Computed values

[DFT (LDA)] tetragonal ordered SnS0.2Te0.8 (I4/mmm), under uniaxial strain of +0.75% in the [001] direction: calculated E_gap = 0.0 eV
[DFT-PBEsol] orthorhombic ordered PtGe0.5Si0.5 (Pmc2_1), under uniaxial strain of +2.4% in the [001] direction: calculated E_gap = 0.0 eV
[HSE06@PBE] rhombohedral B6Sb (R-3m): calculated E_gap = 2.8 eV
[DFT-PBE] tetragonal ordered HgSe0.5S0.5 (P-4m2), under biaxial strain of -1.2% in the (100) plane: calculated E_gap = 0.0 eV
[DFT-PBEsol] hexagonal RuTi (P-6m2): calculated E_gap = 0.0 eV; vs experiment: RuTi (B2, Pm-3m): band gap 0 eV (a metal, no gap)
[AM05] orthorhombic InSc6N7 (Immm), under uniaxial strain of -3% in the [010] direction (remark: doubtful: the gap is so narrow that the bands may be crossed or inverted): calculated E_gap = 0.1 eV
[HSE06@PBE] GeSi2N4 (Pm), -1.5% uniaxial strain along [010]: calculated E_gap = 5.3 eV
[DFT (LDA)] NaSb3O9 (P6/mmm): calculated E_gap = 0.0 eV
[GW (G0W0@PBE)] WMoTe4 (P-6m2), +1.6% uniaxial strain along [1-100] (remark: doubtful): calculated E_gap = 1.5 eV
[PBE+D3] Al4P2AsSb (P-42m), -3.6% uniaxial strain along [110], other dimensions held: calculated E_gap = 0.3 eV
[HSE06@PBE] tetragonal HfO2 (P4_2/nmc): calculated E_gap = 6.5 eV; vs experiment: HfO2 (phase not stated): band gap 5.8 eV
[DFT-r2SCAN] rhombohedral Al2InSc2N5 (R-3m): calculated E_gap = 1.8 eV
[DFT-PBE] In2AlGaP2As2 (Fmm2): calculated E_gap = 0.7 eV
[DFT-PBEsol] trigonal CdGeNAs (P3m1): calculated E_gap = 0.0 eV
[DFT-PBEsol] B2 GaCo (Pm-3m), under uniaxial strain of +1.6% in the [111] direction: calculated E_gap = 0.0 eV
[GW (G0W0@PBE)] trigonal HfSi4C5 (P3m1): calculated E_gap = 1.7 eV